Computed values

| crystal | system | theory | remark | energy per atom to break the cluster up completely into isolated adatoms on the surface [eV] | adatom detachment energy (one atom, final state an isolated adatom) [eV] | formation energy per metal atom (reference: bulk metal) [eV] | cluster binding energy per atom with respect to atoms in vacuum (> 0 if bound) [eV] | binding energy relative to separate adsorbed clusters of 2 and 2 atoms (positive if bound) [eV] |
|---|---|---|---|---|---|---|---|---|
| a 4-atom W cluster on bare IrO2(110) | lowest form found, unreacted with the surface | r2SCAN+rVV10 | this method missed its lab check; may include a change of the surface itself; a larger cell may hold a lower, longer shape; rests on an intact structure that is metastable against reacting with the surface; the thin slab distorts | 0.29 | 0.34 | 1.19 | 7.16 | -0.61 |